Within vdW-DF-cx, rhombohedral MgHgSn2O6 [R3] is found to have a CBM effective mass of 0.21 mₑ.

triclinic C6Al2Cl10N2S4 [P-1] was studied in DD-RSH-CAM, where its calculated electronic band gap equals 2.41 eV.

Within DFT-PBEsol, rhombohedral AuSbO2 [R-3m] (-1% biaxial strain in the (0001) plane) is found to have an average volume per atom of 16.9 A^3/atom.

triclinic Ag5PdAl [P1] (at 8 GPa) was studied in MACE-MPA-0 (machine-learned potential), where its average volume per atom equals 15.9 A^3/atom.